First-principles data

Crystal & Case & Theory & Remark & Enthalpy of mixing from the two-dimensional end members BN and AlN of the same structure type [meV per atom] \\
\hline
AlB$_3$N$_4$ & 2D sheet & rSCAN & doubtful: the cell and its end members may not have kept one structure & 273.9 \\